First-principles data

According to r2SCAN+rVV10, tetradymite (Bi14Te13S8) (space group R-3, no. 148) (at a temperature of 300 K) has a cubic forces at classical thermal displacements percent of harmonic of 19, a four phonon percent of heat carrying phonons scattering of 7 and a tunnelling percent of conductivity of 19.